RPBE on rescaled r2SCAN geometries predicts that chlorine hopping between interstitial positions in orthorhombic nickel silicide (NiSi) in Pnma (in its equilibrium configuration Cl kicks out a host Si atom and occupies its site) (remark: not checked against measurements; the small cell strains the interstitial, raising its energy; the small cell strains the saddle, raising its energy; an unconverged hop may be higher; a lower path may have been missed; reaching this path from the most stable site may cost more) has a migration barrier for diffusion in three dimensions (without zero-point energy) of 1.47 eV and a migration barrier for diffusion in three dimensions (with zero-point energy from r2SCAN) of 1.47 eV. r2SCAN gives fluorine hopping between interstitial positions in hexagonal palladium silicide (Pd₂Si) in P6̄2m (remark: not checked against measurements) a migration barrier for diffusion in three dimensions (without zero-point energy) of 2.04 eV and a migration barrier for diffusion in three dimensions (with zero-point energy) of 2.04 eV. r2SCAN+rVV10 on rescaled r2SCAN geometries gives argon hopping between interstitial positions in cubic Cu in Fm3̄m (in its equilibrium configuration Ar kicks out a host Cu atom and occupies its site) (remark: not checked against measurements; the small cell strains the interstitial, raising its energy; the small cell strains the saddle, raising its energy; reaching this path from the most stable site may cost more) a migration barrier for diffusion in three dimensions (without zero-point energy) of 0.37 eV and a migration barrier for diffusion in three dimensions (with zero-point energy from r2SCAN) of 0.38 eV. r2SCAN predicts that I migration by the interstitial mechanism in CuAl2 in I4/mcm (on the way I takes a site of Al and pushes that atom out) (remark: not checked against measurements; the small cell strains the interstitial, raising its energy; the small cell strains the saddle, raising its energy; the whole cell distorts at a saddle, so it may depend much on the cell's size) has a migration barrier for diffusion in three dimensions (without zero-point energy) of 1.50 eV and a migration barrier for diffusion in three dimensions (with zero-point energy) of 1.49 eV. r2SCAN+rVV10 on rescaled r2SCAN geometries gives oxygen hopping between interstitial positions in cubic Ru-Al compound RuAl in Pm3̄m (remark: not checked against measurements) a migration barrier for diffusion in three dimensions (without zero-point energy) of 1.79 eV and a migration barrier for diffusion in three dimensions (with zero-point energy from r2SCAN) of 1.76 eV. RPBE on rescaled r2SCAN geometries predicts that boron hopping between interstitial positions in cubic Ni-Al compound NiAl in Pm3̄m (remark: not checked against measurements; one hop wasn't confirmed by a DFT saddle, so a barrier may be higher; a lower path may have been missed) has a migration barrier for diffusion in three dimensions (without zero-point energy) of 0.19 eV and a migration barrier for diffusion in three dimensions (with zero-point energy from r2SCAN) of 0.15 eV. PBEsol on rescaled r2SCAN geometries gives nitrogen hopping between interstitial positions in cubic Mo in Im3̄m (remark: the same calculation in r2SCAN missed its lab check on diffusivities) a migration barrier for diffusion in three dimensions (without zero-point energy) of 0.87 eV and a migration barrier for diffusion in three dimensions (with zero-point energy from r2SCAN) of 0.85 eV. RPBE on rescaled r2SCAN geometries gives Cl migration by the interstitial mechanism in Ta in Im-3m (remark: not checked against measurements) a migration barrier for diffusion in three dimensions (without zero-point energy) of 0.95 eV and a migration barrier for diffusion in three dimensions (with zero-point energy from r2SCAN) of 0.94 eV.